Simulation summary

formula, case, theory, remark, result
a Ga dangling bond (backed by three N) near the interface of SiO2 on GaN(1-100), 0.7 Å into the GaN from interface 2, HISS, one site in one model; the same calculation in HSE06 failed its lab check on Si and SiC, (+1/0) charge transition level above the VBM of GaN 3.33 eV
near-interface O vacancy in Al2O3/GaN(0001), "interface 1 between GaN (Ga face, (0001)) and amorphous Al2O3, 4.8 Å into the Al2O3, 3 Al nearest neighbours", HISS, one site in one model; a metastable level in HSE06; not converged with the cell's size; a lower structure may be missing; the same calculation in HSE06 missed its lab check, (+2/+1) charge transition level above the VBM of GaN 3.15 eV